[BEEF-vdW] Hf2PdCu2 (I4/mmm): atomic volume = 16.7 Å³ per atom
[PBEsol] SrH₂CaO₂BrCl (Cm, No. 8) (remark: without LO-TO splitting): ω_max(Γ) = 3676 cm⁻¹
[AM05] Sr₂AuCu (Fm-3m, No. 225): formation energy = -0.24 eV atom⁻¹
[PBEsol] Sr2Ru4Si2AsP (Amm2), -2% uniaxial strain along [010]: atomic volume = 17.6 Å³ per atom
[PET-OMAD-S (machine-learned potential)] Cu₄Zn₂Si₂Se₇S (Pm, No. 6): transverse wave speed cT in a polycrystalline solid = 2.427 km/s, elastic-constant Debye temperature TD = 296.2 K
[optB88-vdW] V₅Ru (Cmmm, No. 65), +1.5% biaxial (100) strain at constant perpendicular cell length: electronic DOS in a window of about ±0.2 eV centered on the Fermi energy = 1.014 states/eV per atom
[r2SCAN] CaZn₄Se₅ (I-4m2, No. 119): atomic volume = 24.9 Å³ per atom
[PBEsol] CaMg (Pm-3m, No. 221): calculated band gap = 0.00 eV
[LDA] SrHOI (P6₃mc, No. 186): CBM effective mass = 0.31 m_0
[HSE06] LuTi₂Al₃Ga (Fmm2, No. 42): calculated band gap = 0.00 eV
[LDA] K₃ZnF₆ (P-1, No. 2) (remark: doubtful: a missing or small moment may come from starting with too little spin, or none): electronic DOS in a window of about ±0.2 eV centered on the Fermi energy = 1.000 states/eV per atom
[r2SCAN+rVV10] MgPd₃Ag₂ (P-3m1, No. 164): atomic volume = 15.7 Å³ per atom